Task: estimate the PBEsol result for Cs2U2HfTiTe10 in P2/m.
Answer: ΔH_f -0.8 eV/atom

Task: estimate the HSEsol result for La2AuSb4 in P-4m2.
Answer: DOS within ~0.4 eV of E_F 0.336 states/eV per atom

Q: What does PET-OMat-S+D3(BJ) (machine-learned potential) give for Na2BaSiSe4 in I-42m?
A: The minimum optical phonon frequency ω_min at the Γ point (imaginary modes negative) is 58.05 cm⁻¹.

Task: estimate the r²SCAN+SOC result for Na incorporated on the Ta sublattice (NaTa) (site 2 of 2) in 4Hb-TaS2 (1 in 12).
Answer: DOS within ~0.4 eV of E_F 0.459 states/eV per atom